Simulation summary

Q: What does PBE+D3(BJ) give for wurtzite AlAs (+1% biaxial strain parallel to (0001))?
A: The calculated band gap is 1.63 eV.
When unstrained AlAs (zincblende, F-43m) is measured, the band gap is 2.15 eV (300 K, indirect).

Task: estimate the DFT (PBE) result for WMo2Si6 in C222 (-4.5% biaxial strain in the (001) plane).
Answer: calculated band gap 0.20 eV

Task: estimate the GW (G0W0 from PBE) result for HfZr3O8 in P-4m2.
Answer: calculated band gap 5.66 eV

Task: estimate the r2SCAN+D3(BJ) result for Ca2OI2 in Cmmm.
Answer: calculated band gap 2.27 eV

Task: estimate the DFT (PBE) result for NbW2CN2 in Cm, No. 8 (+1.5% biaxial strain parallel to (001)).
Answer: calculated band gap 0.00 eV

Task: estimate the PBEsol0 result for SiC2 in P-3m1, No. 164 (+1% biaxial strain parallel to (0001)).
Answer: calculated band gap 1.73 eV

Task: estimate the DFT (PBE) result for wurtzite MgTe (-4.5% biaxial strain parallel to (0001)).
Answer: calculated band gap 2.28 eV
When unstrained MgTe (β, wurtzite, P63mc) is measured, the band gap is 3.49 eV (direct).

Q: What does PBE0@PBE give for ordered AgTa0.5Nb0.5O3 in R3, No. 146?
A: The calculated band gap is 4.71 eV.